DFT results

| Compound | Space group | Case | Method | Remark | Heat of formation [eV/atom] |
|---|---|---|---|---|---|
| CsRbPdSe2 | C2/m | C2/m order with 36% unlike pairs | r²SCAN | - | -1.05 |
| Sc3Sn | Pm-3m | - | RPA@r2SCAN | - | -0.44 |
| Cs2InBiI6 | R3 | - | GGA-PBEsol | - | -1.11 |
| InSn2 | I4/mmm | - | vdW-DF3-opt1 | - | 0.01 |
| Ge6S3Se2Te | Cm | - | r²SCAN | doubtful: it includes the strain energy of another functional's geometry | -0.12 |
| VCo3Ge3Si | R3 | - | HSE | doubtful: it includes the strain energy of another functional's geometry | 0.02 |
| strontium pyroantimonate (Sr2Sb2O7) | C2/m | - | HSE | - | -2.03 |
| Y2Au2In | P4/mbm | - | HSE | doubtful: it includes the strain energy of another functional's geometry | -0.89 |
| La2PdPtGe2N2 | P-4m2 | - | PET-OMat-S (machine-learned potential) | - | -0.97 |
| MgSbTe2I | C2/m | - | mBEEF | - | -0.60 |
| Sr2LuBiO6 | C2/m | - | revTPSS | doubtful: it includes the strain energy of another functional's geometry | -2.51 |
| Zr5MoSi4 | P4/m | - | SCAN | doubtful: it includes the strain energy of another functional's geometry | -0.86 |